formula & space group & system & theory & electron work function [eV] \\
\hline
tetragonal SrAu$_{2}$Al$_{2}$ & I4/mmm, No. 139 & (001) slab & r2SCAN & 2.0 \\
cubic Ba$_{2}$Ir$_{3}$O$_{9}$ & I23, No. 197 & (100) slab & r2SCAN & 3.1 \\
tetragonal HfCuGe$_{2}$ & P4/nmm, No. 129 & (112) slab & r2SCAN & 4.6 \\
Hf3Ta2Ge3 & P63/mcm & (0001) surface & r2SCAN+rVV10 & 3.8 \\